DFT results

Calculations on the reaction MoI2* + H* → MoI* + HI* on Mo(321) with harmonic transition-state theory on RPBE//rev-vdW-DF2 (remark: no saddle, and the path may rise further) yield a log10 k_fwd (s⁻¹ per site, unit coverages) at 200 °C of -12.6, a log10 k_fwd (s⁻¹ per site, unit coverages) at 300 °C of -8.0 and a log10 k_fwd (s⁻¹ per site, unit coverages) at 400 °C of -4.7.
Calculations on the decomposition of surface-bound CH3CNHC to surface-bound CH3CNC and hydrogen adatom on Ru(0001) with harmonic transition-state theory on r²SCAN+rVV10//rev-vdW-DF2 (remark: the same calculation in rev-vdW-DF2 missed its lab check on barriers) yield a log10 k_fwd (s⁻¹) at 200 °C of 1.6, a log10 k_fwd (s⁻¹) at 300 °C of 3.6, a log10 k_fwd (s⁻¹) at 400 °C of 5.1 and a base-10 logarithm of the per-site reverse rate constant in s⁻¹ at 300 °C and unit coverages of 0.3.
With harmonic transition-state theory on r²SCAN+rVV10//rev-vdW-DF2, we obtain for the decomposition of surface-bound HCOO to surface-bound CO2 and hydrogen adatom on Rh(111) (remark: the same calculation in rev-vdW-DF2 missed its lab check on barriers; the slab's lower magnetic state isn't used) a log10 k_fwd (s⁻¹) at 200 °C of 6.0, a log10 k_fwd (s⁻¹) at 300 °C of 7.2, a log10 k_fwd (s⁻¹) at 400 °C of 8.1 and a base-10 logarithm of the per-site reverse rate constant in s⁻¹ at 300 °C and unit coverages of 6.0.